DFT results

## GaH⁺ + Cl + 2e⁻ channel in electron ionization of gaseous GaHCl
r2SCAN-D4//ωB97X-D3(BJ) results
remark: not checked against measurements
thermochemical threshold energy at 0 K: 11.53 eV

## gas-phase dissociative electron attachment e⁻ + InMe(SH) → InMe⁻ + SH
r2SCAN-D4//ωB97X-D3(BJ) results
remark: not checked against measurements
thermochemical threshold energy at 0 K: 1.69 eV

## gas-phase dissociative electron attachment e⁻ + BCl2(SMe) → BCl(SMe) + Cl⁻
r2SCAN-D4//ωB97X-D3(BJ) results
remark: not checked against measurements
thermochemical threshold energy at 0 K: 1.33 eV

## reaction SiHBr2I(g) + e⁻ → SiHBr2⁻(g) + I(g)
B2GP-PLYP-D3(BJ)//ωB97X-D3(BJ) results
remark: not checked against measurements
thermochemical threshold energy at 0 K: 0.57 eV

## gas-phase dissociative ionization e⁻ + Se(NMe2)2 → Se(NMe2)⁺ + NMe2 + 2 e⁻
ωB97M-V//ωB97X-D3(BJ) results
remark: not checked against measurements
thermochemical threshold energy at 0 K: 9.53 eV

## gas-phase DEA reaction BaCl2 + e⁻ → BaCl + Cl⁻
ωB97M-V//ωB97X-D3(BJ) results
remark: not checked against measurements
thermochemical threshold energy at 0 K: 1.50 eV

## gas-phase dissociative electron attachment e⁻ + MoO2(NEt2) → MoO2⁻ + NEt2
ωB97M-V//ωB97X-D3(BJ) results
remark: not checked against measurements
thermochemical threshold energy at 0 K: 1.73 eV

## gas-phase dissociative ionization e⁻ + Si(OMe)3(O2CH) → Si(OMe)2(O2CH)⁺ + OCH3 + 2 e⁻
r2SCAN-D4//ωB97X-D3(BJ) results
remark: not checked against measurements
thermochemical threshold energy at 0 K: 10.80 eV

## gas-phase dissociative electron attachment e⁻ + GaMe2(NHtBu) → GaMe2 + NHtBu⁻
B2GP-PLYP-D3(BJ)//ωB97X-D3(BJ) results
remark: not checked against measurements
thermochemical threshold energy at 0 K: 3.03 eV

## ionizing collision of an electron with a free MoS molecule yielding Mo + S⁺ + 2e
B2GP-PLYP-D3(BJ)//ωB97X-D3(BJ) results
remark: not checked against measurements
thermochemical threshold energy at 0 K: 14.03 eV

## reaction WI3(g) + e⁻ → WI2⁻(g) + I(g)
B2GP-PLYP-D3(BJ)//ωB97X-D3(BJ) results
remark: not checked against measurements
thermochemical threshold energy at 0 K: 1.06 eV

## gas-phase ion-pair formation e⁻ + AgCp → Ag⁺ + Cp⁻ + e⁻
CCSD(T)//ωB97X-D3(BJ) results
remark: not checked against measurements
thermochemical threshold energy at 0 K: 7.32 eV

## gas-phase electron-impact dissociative ionization WO2I2 + e⁻ → O⁺ + WOI2 + 2e⁻
CCSD(T)//ωB97X-D3(BJ) results
remark: not checked against measurements; a large triples correction
thermochemical threshold energy at 0 K: 20.53 eV

## reaction Rh(SiH3)(g) + e⁻ → Rh(g) + SiH3⁺(g) + 2e⁻
B2GP-PLYP-D3(BJ)//ωB97X-D3(BJ) results
remark: not checked against measurements; a ground state's spin is unsure; an atom's spin-orbit lowering may be too small
thermochemical threshold energy at 0 K: 10.85 eV

## CFClBr⁺ + Cl + 2e⁻ channel in electron ionization of gaseous CFCl2Br
CCSD(T)//ωB97X-D3(BJ) results
thermochemical threshold energy at 0 K: 11.28 eV

## gas-phase dissociative electron attachment e⁻ + MgCp(NHMe) → Mg(NHMe) + Cp⁻
r2SCAN-D4//ωB97X-D3(BJ) results
remark: not checked against measurements
thermochemical threshold energy at 0 K: 1.71 eV